Simulation summary

1. Ni3PtSi4 in Pm, +2.4% uniaxial strain along [001]: r2SCAN meta-GGA density of states within about 0.2 eV of the Fermi level 0.305 states/eV per atom, energy relative to the unstrained cell 3.580 meV/atom, uniaxial stress, positive in tension 3.728 GPa
2. MnCrSb2O6 in No. 146: PBE+U lattice constant a 5.656 Å, lattice constant c 14.31 Å